DFT results

GGA-PBEsol run on Ti3SiO8 (C2/m), +1% biaxial strain in the (001) plane finished: volume = 10 Å³ per atom